Calculations on a Ga atom (with a share of the trapped electrons; neighbours O at 1.88, 1.93 and 1.97 Å; nearest metal Ga at 3.12 Å; 1.76 Å from the defect) at an O vacancy (charge 0; the missing O was bonded to 1 In and 3 Ga; nearest metals Ga at 1.8 Å, Ga at 2.3 Å, Ga at 2.3 Å, In at 2.4 Å and Ga at 3.6 Å) in amorphous InGaZnO4 with LAK ΔSCF on r2SCAN geometries (remark: not checked against measurements; a learned potential made the glass; it may ionize in a larger cell) yield a Ga 2p XPS binding energy shift vs. the mean over Ga atoms in the defect-free film of -1.23 eV.
Calculations on a nearest-neighbor F_O–Sn_Si pair in quartz (SiO2) (P3221, No. 154) (charge 0, spin 1/2, about C1 symmetry, nucleus: O with 1 Si at 1.59 Å and 1 Sn at 1.97 Å, 1.97 Å from the atom with the most spin) with DFT-HSE06 yield an isotropic ¹⁷O HFCC of -49.0 MHz, an A_dip(¹⁷O) (A∥ = A_iso + 2A_dip) of -16.8 MHz, a CQ(¹⁷O) of -4.89 MHz, a nuclear quadrupole coupling asymmetry η of 0.68, an atomic spin population (Voronoi partitioning) of 0.096 electrons and a s-projected spin magnetization within the atom's PAW sphere of 0.006 electrons.
With DFT-r2SCAN, we obtain for an O vacancy near the interface of amorphous SiO2 on amorphous InGaZnO4 (model 2) (6.4 Å into the amorphous InGaZnO4 from interface 2, at a site bonded to 2 Ga + 1 In + 1 Zn) (remark: one site in one model; one charge is only metastable; the glass itself may hold the carrier; includes a wider rearrangement of the stack; not converged with the cell's size; a lower structure may be missing; the same calculation in HSE06 missed its lab check) an ε(+2/0) − E_VBM, a-InGaZnO4 of 2.37 eV.
Calculations on a Cu_i center in diamond (C) (in the q = +1 charge state) with DFT-PBEsol (remark: from a small supercell, whose images affect the defect strongly; rough, as a distortion around the defect is nearly unstable) yield a Cu–C stretching force constant for the 4 nearest C neighbors of 27.2 eV/Å² and a radial spring constant between copper and the 5th to 10th closest carbon atoms of 11.1 eV/Å².
Calculations on Al_Au antisite paired with an Au interstitial in monoclinic AuAl (P21/m, No. 11) (lowest-energy structure identified, lattice parameter β = 92°) with RPBE + dilute-defect thermodynamics with r2SCAN vibrations (remark: not checked against measurements) yield a log₁₀ of the thermal-equilibrium defect concentration per lattice site at 400 °C at exact stoichiometry of -11.6, a log10 of the equilibrium defect site fraction (per lattice site) at 400 °C, 0.2 at.% Al excess of -10.3 and a log10 of the equilibrium defect site fraction (per lattice site) at 400 °C, 0.2 at.% Au excess of -13.6.
With LAK on r2SCAN geometries, we obtain for an O atom (bonded to 2 Ga and 1 Zn; 3.95 Å from the defect) at interstitial H (charge -1; as H on metal; nearest metals Ga at 1.6 Å, Zn at 1.7 Å, Ga at 2.5 Å, Ga at 3.0 Å and In at 3.0 Å) in amorphous In-Ga-Zn oxide (In:Ga:Zn = 2:3:1) (remark: such values missed their lab check; a learned potential made the glass; usually not the lowest form at this charge; includes a lasting rearrangement of the glass) a C_Q (e²qQ/h) of ¹⁷O of 5.36 MHz.
Calculations on the surface reaction MoO2I2_ads → MoO2I_ads + I_ads on Mo(110) with 10.7 × 10¹⁴ cm⁻² of preadsorbed O (slab cell with a surface area of 1.12 nm²) with harmonic transition-state theory on optB88-vdW//rev-vdW-DF2 (remark: the same calculation in rev-vdW-DF2 missed its lab check on clean surfaces' barriers; the layer has a lower arrangement that the search missed; the barrier may be far too high, as the path may not begin at the reactant's lowest pose; the layer rearranges into a higher form than its reference, and a lower one may exist; no saddle was found on the path) yield a log10 of the probability of reaction per impinging gas molecule at 300 °C, provided the layer does not block it of 0.0.
Calculations on a N_O center in monoclinic HfO2 (O site type: 3 × Hf at mean 2.08 Å, spin polarization 1 μB at q = +6 and 0 μB at q = +5, metastable minimum used for q = +5) with DD-r2SCAN (remark: it has rearranged away from the named sites; an unsure charge correction; the host also self-traps holes; such barriers missed their lab check, and real ones can be far lower) yield a classical barrier for hole capture at charge state +5 (configuration-coordinate diagram) of 0.14 eV and a nonradiative hole capture barrier in the Marcus approximation, charge state +5 before capture of 0.14 eV.